At the r²SCAN level, B interstitial migration in Ta4N5 (No. 87) (rate-limiting saddle point for migration along [001], 1 N around B, N host atoms displaced from ideal positions) shows a vibrational energy ħω of B in the fixed host (lower of two modes across the path) of 87 meV and a vibrational energy ħω of B in the fixed host (higher of two modes across the path) of 193 meV.